Computed values

Compound & Space group & Case & Functional & Remark & Result \\
\hline
KLiBi2O6 & R32 & - & AM05 & doubtful: the cell and its end members may not have kept one structure & enthalpy of mixing ΔH_mix from the R-3c end members LiBiO3 and KBiO3 65.48 meV/atom \\
Ga3Al2Sb5 & Imm2 & - & DFT (PBEsol) & - & formation enthalpy -0.11 eV atom⁻¹ \\
Be3CS & P3m1 & under -1.2% of biaxial strain in the (0001) plane (on the ordered crystal's own axes) & PBE0@PBE & - & calculated width of the largest electronic gap close to EF 2.874 eV; calculated occupied-unoccupied gap 2.874 eV \\
Sb4S3Te3 & Cm & two-dimensional crystal, 1-layer slab & HSE06@PBE & doubtful & E_vac − E_VBM 5.88 eV \\
ZnSiN2 & P3m1 & - & PBEsol+U & - & conduction-band effective mass 0.24 m_0 \\
GaAlO3 & R32 & neutral Ga vacancy, 40-atom cell & DFT (PBEsol) & - & average outward displacement of the defect's nearest neighbors 0.141 Å; maximum host-atom displacement 0.329 Å \\
(100) Ga2Te5 surface & I4/m & 7.9 Å thick layer & DFT (PBE) & - & γ_surf 0.18 J/m² \\
MgSn2O4 & Imma & neutral Sn-on-Mg antisite, 28-atom supercell, elemental reference states & MACE-MPA-0 (machine-learned potential) & - & E_form 3.19 eV \\
InGa3B2P6 & P3m1 & Ge at the Ga position (site 2 of 3), 1 out of 9 & DFT (PBEsol) & - & calculated occupied-unoccupied gap 0.000 eV \\
(11-20) InGaAsBi surface & R3m & 8.8 Å thick layer & DFT (r2SCAN) & - & calculated VBM–CBM gap 0.82 eV \\
Cs6InAs3 & P21/m & - & HSE06@PBE & - & calculated VBM–CBM gap 1.16 eV \\
Zr5Al2C3 & C2/m & neutral vacant Al site, 30-atom supercell, elemental reference states & DFT (r2SCAN) & - & E_form 2.69 eV \\
Si3Ge3N8 & Cc & Se at the N position (site 4 of 8), 1 out of 16 & rev-vdW-DF2 & doubtful: it includes the strain energy of another functional's geometry & energy of substitution 5.89 eV \\
Pd2GeSi & Pmn21 & - & DFT (PBE) & doubtful: it includes the strain energy of another functional's geometry & formation enthalpy -0.48 eV atom⁻¹ \\
Zn5SSe2Te2 & Cm & - & DFT (PBE) & - & average nearest-neighbor distance around Zn (CN = 4) 2.539 Å \\
(10-10) TiSiC2 surface & P63mc & 11.2 Å thick layer & DFT-LDA & - & E_vac − E_VBM 5.06 eV \\
(110) TiSnS4 surface & Imma & 7.5 Å thick layer & DFT (PBE) & - & EA 5.44 eV \\
(110) Cu surface & Fm-3m & 8.9 Å thick layer & DFT (PBE) & - & DOS near EF (about ±0.2 eV) 0.285 states/eV per atom \\
KNaLi6Pb2O8 & P1 & - & B3LYP & doubtful & calculated width of the largest electronic gap close to EF 3.187 eV \\
NbSnS4 & P3m1 & - & DFT-LDA & - & DOS near EF (about ±0.4 eV) 0.333 states/eV per atom \\
zinc-blende InSb & F-43m & Cd substituting for In, 1 in 16 & DFT (r2SCAN) & doubtful & net spin magnetisation per cell 0.153 μ_B; largest on-site spin moment 0.008 μ_B \\
AlB2P2Sb & P3m1 & (11-20) surface, 7.2 Å film & PBE+D3(BJ) & - & E_vac − E_VBM 4.89 eV \\
HgGeBr3Cl3 & - & two-dimensional crystal & DFT (r2SCAN) & doubtful: it includes the strain energy of another functional's geometry & E_mix (reference: HgGeCl6 and HgGeBr6 sheets of the same type) -8.421 meV/atom \\
RhPtAl2 & P4/mmm & (110) surface, 6.6 Å film & DFT-LDA & - & γ_surf 1.65 J/m² \\